Calculated properties

Formula	Symmetry	Method	Formation energy [eV/atom]	expt.
hexagonal ZnS	P6_222	rev-vdW-DF2	-0.8	ZnS (zincblende, F-43m): formation enthalpy -206 kJ/mol (298.15 K)